## AlGaN2 in P-3m1
HSE06 results
calculated energy band gap: 3.1 eV